Calculated properties

W substituting for Ti at the (131) twin boundary in C54 TiSi2, 1.37 solute atoms per nm², with a the shortest axis and c the longest by RPBE (remark: not checked against measurements; the solute's site lies off the boundary plane) -> lowest segregation energy relative to the same kind of site in bulk TiSi2 (negative if bound) 0.08 eV